DFT results

Formula	Space group	System	Theory	Remark	Surface energy [J/m²]
Sc<sub>2</sub>PdCuAl<sub>4</sub>	Amm2, #38	(010) face, 10.3 Å thick layer	r²SCAN	-	1.71
Sc5BiTe4	Immm	(010) surface, 11.7 Å film	GGA-PBEsol	-	0.33
YRh<sub>2</sub>B<sub>2</sub>C	I4/mmm, #139	(100) face, 7.5 Å thick layer	HSE	doubtful: it includes the strain energy of another functional's geometry	1.98
ZrTa<sub>2</sub>Nb<sub>3</sub>	P4/mmm, #123	(110) face, 9.3 Å thick layer	TM	doubtful: it includes the strain energy of another functional's geometry	2.39
Fr<sub>2</sub>TaOCl<sub>5</sub>	I4mm, #107	(100) face, 7.1 Å thick layer	HISS	doubtful: it includes the strain energy of another functional's geometry	0.07
Co<sub>2</sub>PdNi	P-6m2, #187	(11-20) face, 3.8 Å thick layer	EAM (force field)	-	2.00
Sc<sub>8</sub>PdCu<sub>2</sub>	C2/m, #12	(110) face, 13.4 Å thick layer	GGA-PBEsol	-	1.56
BaScAgS<sub>2</sub>Se	Cmcm, #63	(110) face, 3.8 Å thick layer	MS-B86bl	doubtful: it includes the strain energy of another functional's geometry	0.49